Computed values

Q: What does mBEEF give for a neutral Ru-site vacancy (VRu) (site 3 of 3) in Ru7IrSi8 (space group Fmmm) (32-atom cell) (remark: doubtful)?
A: The D(E) averaged from about 0.4 eV below to about 0.4 eV above EF is 0.168 states/eV per atom.